DFT results

With r2SCAN meta-GGA, we obtain for wurtzite CdSe (P63mc) (-2.4% biaxial strain in the (0001) plane) an electron effective mass of 0.10 electron masses. When unstrained CdSe (P63mc) is measured, the electron mass is 0.13 m_e (mean value).